Compound	Symmetry	Theory	CBM effective mass [m₀]
ordered W₀.₅Mo₀.₅S₂	R3m, no. 160	DFT (LDA)	0.58